Simulation summary

formula	space group	case	functional	remark	result
monoclinic gallium oxide	-	lithium at the gallium position paired with hafnium at the gallium position, charge +1, spin 1, on the Ga site with 4 O at a mean 1.84 Å and the Ga site with 6 O at a mean 2.00 Å, about C1 symmetry, nucleus: Ga with 4 O at 1.82 to 1.89 Å, 3.55 Å from the atom with the most spin	r2SCAN on HSE06 geometries	the isotropic part lacks core polarization; in a test radical the isotropic part was over 25% off the all-electron value	isotropic hyperfine parameter a(⁶⁹Ga) -41.2 MHz; ⁶⁹Ga anisotropic hyperfine parameter b (A∥ = a + 2b) 0.72 MHz
bare Ni(111)	-	ordered monolayer of the alcohol C10H5F17O (R-OH → RO* + ½ H2, R = 1H,1H,2H,2H-perfluorodecyl)	r2SCAN+rVV10 on rev-vdW-DF2 geometries	not checked against measurements; a small difference, which magnifies errors	grafting energy per additional molecule between grafting densities of 2.40 and 2.75 nm⁻² (negative = favourable) -0.8 eV; grafting energy per additional molecule between grafting densities of 2.75 and 3.21 nm⁻² (negative = favourable) -3.0 eV
bare anatase-phase TiO2 (101) substrate	-	F atom (in C4F6; bonded to C, and to Ti of the surface; F-C 1.38 Å, F-surface Ti 2.46 Å) of reacted hexafluorobutadiene (rearranged), surface coverage 0.86 nm⁻²	r2SCAN ΔSCF on r2SCAN+rVV10 geometries	its lab check passed, but had no case like this; other products may be lower	F 1s core ionization energy (relative to the vacuum level of the surface with no adsorbate, calibrated using one experimental peak) 693.43 eV
gallium zinc oxide (amorphous, 2 Ga per 1 Zn)	-	Ga atom (bonded to 4 O at 1.80 to 1.88 Å), sample 3, generated by quenching, no defect introduced	r2SCAN	such values missed their lab check; a learned potential made the glass	⁷¹Ga QCC (C_Q) -17.3 MHz; electric-field-gradient (EFG) asymmetry η 0.32
the gas-phase silylation WOF4 + SiH2Cl2 → WO(SiHCl2)F3 + HF	-	-	ωB97X-D3(BJ)	-	reacting W-F bond length in reactant 1 1.85 Å; Mayer bond order in reactant 1 of the W–F bond involved in the reaction 1.02; W partial charge in the first reactant (Hirshfeld scheme) 1.01 e; internuclear distance of the reacting H–Si bond in the second reactant 1.47 Å; Mayer's bond order for the reacting hydrogen-silicon bond in the second-listed reactant 0.94
CaF2(111)	-	ligand transfer F* + HBr → Br* + HF, which hands Br to a top Ca atom (originally bonded to 7 F), periodic surface cell, 1.52 nm² in area	r2SCAN+rVV10	this method missed its lab check on barriers; a barrierless path may exist; a higher saddle may lie on the way; the saddle covers only a later part of the step; the saddle covers only part of the step	reverse activation energy from the adsorbed products 0.30 eV
a-InGaZnO4 (cooling rate 3 K/ps)	-	O atom (bonded to 1 In and 2 Ga; 2.59 Å from the defect) at an O vacancy with one H 3.4 Å away (charge -1; as H on metal; the missing O was bonded to 2 Ga and 2 Zn; the metals nearest to the vacant site are Zn at 1.3 Å, Zn at 1.6 Å, Ga at 2.3 Å, In at 2.8 Å and Ga at 3.2 Å)	r2SCAN	not checked against measurements; a learned potential made the glass; it may ionize in a larger cell; metals trap two of the electrons, and in HSE06 such forms are almost never as stable as charge +1; without the cell's charged background, about 0.2 eV higher per unit of positive charge; with the core hole its sign may differ	initial-state O 1s core-level shift (CLS) from the mean O binding energy in the defect-free film -0.55 eV; O 1s binding energy shift in the initial-state approximation, relative to the same atom without the defect -0.22 eV
aqueous PAA + HF oxidation of the Si–Ge bond of SiH2(OH)–GeH3, a SiGe cluster model	-	1 mol dm⁻³ preassociated etchant, 3 further water molecules treated explicitly, oxidation in more than one elementary step	LC-ωPBE-D3(BJ)/SMD//B3LYP-D4	this method missed its lab check; the change with temperature is unreliable; ωB97M-V's barriers for Ge and SiGe are far above those from measured etch rates	log₁₀(k_TST/s⁻¹) per bond (80 °C, [preassociated etchant] = 1 M) -3.1
beryllium- and hafnium-codoped wurtzite GaN, with 16.7% and 16.7% of cation sites occupied, respectively	-	zero external stress, single Ga32Be8Hf8N48 SQS cell, concerted ferroelectric switching via layered hexagonal geometry	PBEsol	the same calculation in r2SCAN+rVV10 missed its lab check; real films switch at far lower fields	intrinsic E_c from the steepest slope of the path (forward) 24.0 MV/cm; homogeneous-switching coercive field from the path's steepest slope, backward 23.5 MV/cm
O_i defect in amorphous In-Ga oxide, cation ratio In:Ga = 3:1	-	at a site where it sits at charge 0 as a peroxide ion, one O bonded to In at 2.11 and 2.13 Å, the other O to In at 2.12 Å and Ga at 2.14 Å, E_F at the CBM, referenced to ½O2	DD-PBE0	a learned potential made the glass; not checked against measurements, and a related check on crystals missed; a single hole may be bound too weakly; one site in one model; includes a lasting rearrangement of the glass	E_form, charge state -1 0.17 eV
otherwise unpassivated InN(11-20) surface	-	reaction NH2* → NH* + H* (decomposition of an adsorbed fragment; the group's H moves to a surface N atom that is three or more bonds from its site, and its N atom bonds to a surface In atom that is two bonds from its site) at two bonded surface atoms (In-NH2 and N-H), slab model with a 1.40 nm² lateral cell	rev-vdW-DF2//r2SCAN+rVV10	r2SCAN+rVV10 missed its lab check on barriers	reaction barrier 0.96 eV; reverse activation barrier E_a(rev) 0.23 eV
3C-silicon carbide	-	manganese at the silicon position, 3C polytype, charge -1, spin 2, about Cs symmetry, nucleus: Mn with 4 C at 2.01 to 2.02 Å, part of the defect and with the most spin	HSE06	-	atomic spin population (Voronoi partitioning) 3.817 electrons; s-projected spin magnetization within the atom's PAW sphere 0.029 electrons; p-orbital spin population in the atom's PAW sphere 0.067 electrons; integrated d spin density inside the atomic PAW sphere 3.577 electrons
gallium zinc oxide (amorphous, 5 Ga per 1 Zn)	-	O atom (bonded to 2 Ga and 1 Zn at 1.85 to 1.89 Å), sample 8, generated by quenching, no defect introduced	r2SCAN	such values missed their lab check; a learned potential made the glass	¹⁷O C_Q 6.20 MHz; electric-field-gradient (EFG) asymmetry η 0.36
TiSi2 (titanium disilicide)	Fddd, no. 70	beryllium at the silicon position, chemical potentials bounded by the elemental phases or spontaneous vacancy formation, competing compounds not considered	PBEsol on r2SCAN geometries	not checked against measurements	Be impurity formation energy in the Ti-rich limit, referenced to bulk Be 0.34 eV; Be impurity formation energy in the Si-rich limit, referenced to bulk Be 1.34 eV
a shorted capacitor of monoclinic (P21/c) Hf0.5Zr0.5O2 (001) between O-ended RuO2(100) electrodes	-	8 cation planes thick, ordered alloy, clamped to the polar phase's lattice, twofold axis a along the polar phase's long axis, rutile RuO2 strained to fit the film, abrupt single-domain model, at the narrower of its two interfaces	r2SCAN+rVV10	not checked against measurements; the film reconstructed here	density of atomic contacts across the interface between film-side Hf and electrode-side O 5.0 per nm²; minimum distance between Hf in the film and O in the electrode 2.10 Å; mean separation of film Hf and electrode O atoms in contact across the interface 2.17 Å; density of atomic contacts across the interface between film-side Hf and electrode-side Ru 7.6 per nm²; minimum distance between Hf in the film and Ru in the electrode 2.79 Å; mean separation of film Hf and electrode Ru atoms in contact across the interface 3.34 Å
Si2H6 decomposition (Si2H6* → 2 SiH3*) on Si-terminated NiSi2(111) predosed with 1.7 PF3 per nm²	-	slab area 1.15 × 10⁻¹⁴ cm² per cell	rev-vdW-DF2	not checked against measurements; an adsorbed state may be short-lived	reaction energy E_rxn, non-interacting separate adsorbates -1.14 eV
ZrC (zirconium carbide)	Fm-3m, no. 225	stretched along [110], otherwise unconstrained	PBEsol	-	true stress σ at a tensile strain of 1% 3.89 GPa; true stress σ at a tensile strain of 2.5% 9.50 GPa; true stress σ at a tensile strain of 5% 18.1 GPa; true stress σ at a tensile strain of 7.5% 25.7 GPa; true stress σ at a tensile strain of 10% 32.3 GPa; true stress σ at a tensile strain of 12.5% 37.9 GPa
reaction AlH(CH3)2* → Al(CH3)2* + H* on Al-terminated RuAl(100) precovered with 1.9 tmm per nm²	-	1.07 nm² cell, tmm: trimethylenemethane	rev-vdW-DF2	this method puts whole depositions too far uphill	reaction energy E_rxn, non-interacting separate adsorbates 0.77 eV
bare buckled-dimer Ge(100)-p(2×2) surface	-	band of the umbrella of CH3 bonded to N (2 modes per cell) at the reacting site after the step SiMe3(NMe2) → SiMe3* + NMe2*, computational cell 1.3 nm² in area	rev-vdW-DF2	not checked against measurements; the product may have lower forms	integrated IR absorption intensity per cell, polarised along the surface normal 1.8 km/mol
IM2 (aqueous Si–O cleavage by OH⁻, SiF3-OSiH3 cluster model of SiO2)	-	6 further explicit waters, etchant at 1 mol/L, associative path; at this point: adduct	B3LYP-D4/C-PCM	-	interatomic distance r(Si-O) for the bond to the departing group 1.763 Å
substrate-free TiO2 film (tetragonal rutile, P42/mnm) with (110) orientation and 6 layers of cations	-	2 Sm_Ti and 1 V_O in a bare 2×1 cell of 38 Å², dopants in the first subsurface cation layer	r2SCAN+rVV10	this method missed its lab check	E_seg relative to the middle of the film (negative means favorable) -0.225 eV per Sm
SiH2Cl2* dissociating to SiH2Cl* + Cl* on Ni/Si-terminated NiSi(111) at 0.6 iPr-dad/nm²	-	1.54 nm² cell, iPr-dad: 1,4-diisopropyl-1,4-diazabutadiene	r2SCAN+rVV10//rev-vdW-DF2	not checked against measurements	reaction energy E_rxn, non-interacting separate adsorbates -1.60 eV
free-standing Hf0.5Zr0.5O2 slab (parent phase: polar orthorhombic Pca21, orientation: (111), cation layers: 6)	-	polar axis c, Hf and Zr in alternate planes, with 1 × (OH⁻ added on the positive face and H⁺ added on the negative face), doped with 1 Ti for Hf per 45 Å² cell, dopants in the outermost cation layer at the polarization's negative face	PBEsol on r2SCAN+rVV10 geometries	not checked against measurements; sensitive to the arrangement of H	E_vac offset change vs. undoped film (P+ face minus P− face) -0.11 eV
zincblende Si0.5Ge0.5	F-43m, no. 216	rhenium at the silicon position, an ordered alloy, charge 0, spin 1/2, about D2d symmetry, nucleus: Si with 4 Ge at 2.40 to 2.41 Å, 3.93 Å from the atom with the most spin, mean of 8 alike	HSE06	the isotropic part lacks core polarization	weakest principal silicon-29 hyperfine coupling -20.8 MHz; intermediate-magnitude principal value of the ²⁹Si hyperfine tensor -20.8 MHz; largest-magnitude principal component of A(²⁹Si) -27.3 MHz
gaseous Ir(OMe)2	-	name: dimethoxoiridium	binary-encounter-Bethe (BEB) theory on G0W0 levels//ωB97X-D3(BJ)	not checked against measurements; a ground state's spin is unsure	total electron-impact ionization cross section Q_ion(10 eV) 0.791 Å²; total electron-impact ionization cross section Q_ion(12 eV) 1.86 Å²; total electron-impact ionization cross section Q_ion(15 eV) 3.83 Å²; total electron-impact ionization cross section Q_ion(20 eV) 7.29 Å²; total electron-impact ionization cross section Q_ion(30 eV) 12.2 Å²; total electron-impact ionization cross section Q_ion(50 eV) 16.2 Å²
polar Pca2₁ phase of Hf0.5Zr0.5O2 with 6.25 cat.% La and 6.25 cat.% Ta	-	Hf14Zr14La2Ta2O64 SQS (one configuration), (001) film strained biaxially by +2%, collective polarization reversal, anions crossing the cation planes, Pbcm-mediated	LDA	not checked against measurements	switching barrier E_b 140.7 meV per formula unit; end-point energy difference of the switching path (final minus initial) at fixed dopant arrangement -0.1 meV per formula unit; spontaneous polarisation along c, taken as half the switched charge 69.6 μC/cm²
Ir(acac)(CO)2 coadsorbed with preadsorbed Al (4.4 per nm²) on Ir(211)	-	1.82 nm² cell, acac: acetylacetonate	r2SCAN+rVV10//rev-vdW-DF2	the same calculation in rev-vdW-DF2 missed its lab check on clean surfaces; an adsorbed state may be short-lived	adsorption energy, with more negative values meaning stronger binding -4.59 eV; weakening of adsorption relative to the clean surface (positive if weaker) 0.51 eV
pristine AlN (10-10) facet	-	Cl atom (bonded to Si; one of 2 alike) of intact adsorbed SiHCl3, surface coverage 1.08 nm⁻²	HSE06 ΔSCF on r2SCAN+rVV10 geometries	its lab check passed, but had no case like this; partly dissociated, with a bond stretched by over 18%; at best metastable, as a reacted form is lower	Cl 2p3/2 core ionization energy (relative to the vacuum level of the surface with no adsorbate, calibrated using one experimental peak) 204.79 eV
reaction Rh(cod)(Cp)* → Rh(cyclo[CCHCHCHCH])(cod)* + H* on Rh(111) precovered with 7.6 CO per nm²	-	1.57 nm² cell, cod: 1,5-cyclooctadiene	harmonic transition-state theory on rev-vdW-DF2	this method missed its lab check on clean surfaces' barriers; any barrier to entering the layer is left out; may be too fast, as any rise to the separated fragments isn't counted	decadic logarithm of the reactive sticking coefficient at 300 °C in the absence of blocking by the layer 0.0
corundum (alumina)	-	fluorine at the oxygen position paired with fluorine at the oxygen position, charge +1, spin 1/2, about C2 symmetry, nucleus: F with 2 Al at 1.80 to 1.86 Å, part of the defect, 2.38 Å from the atom with the most spin, mean of 2 alike	DD-PBE0 on HSE06 geometries	this charge is never the stable one	¹⁹F isotropic hfc constant 1426 MHz; anisotropic ¹⁹F hyperfine constant b (A∥ = a + 2b) 106 MHz; atomic spin population (Voronoi partitioning) 0.127 electrons
reaction iPr-dad* → CH3CH(CH2)NCHCHNCH(CH3)CH3* + H* on Al-terminated NiAl(100)	-	iPr-dad: 1,4-diisopropyl-1,4-diazabutadiene	rev-vdW-DF2	not checked against measurements	reaction energy E_rxn, non-interacting separate adsorbates -0.58 eV
entrance-channel complex of the gas-phase HfF4 + SiH(CH3)3 → HfHF3 + SiF(CH3)3 exchange reaction	-	multiplicity = 1	r2SCAN-D4//ωB97X-D3(BJ)	not checked against measurements	H(298 K) − ΣH(free reactants, 298 K) -33.5 kJ mol⁻¹